A (010)-oriented film of Sc2Ni2Zn (thickness ≈ 8 Å, indices referred to the ordered cell, Co substituted for the outermost Ni) was studied in HISS, where its near-Fermi-level density of states (DOS, window half-width ≈ 0.2 eV) equals 0.434 states/eV per atom.
a LaPtPdIn(11-20) slab [P-6m2, hexagonal] (11.5 Å thick film) was studied in DFT-PBEsol (remark: doubtful), where its near-Fermi-level density of states (DOS, window half-width ≈ 0.2 eV) equals 0.498 states/eV per atom.
Within optB88-vdW, an IrZnIn2(11-20) slab [P63/mmc, hexagonal] (11.1 Å thick film) is found to have a near-Fermi-level density of states (DOS, window half-width ≈ 0.2 eV) of 0.405 states/eV per atom.
Within HISS, the (110) surface of Ca4Mg [I4/m] (13.6 Å film) is found to have a near-Fermi-level density of states (DOS, window half-width ≈ 0.2 eV) of 1.003 states/eV per atom.